First-principles data

| compound | space group | functional | remark | formation energy referenced to the F-43m phases of BN and GaN [meV/atom] |
|---|---|---|---|---|
| GaBN2 | P-4m2 | HSE06 | doubtful: the cell and its end members may not have kept one structure | 364.1 |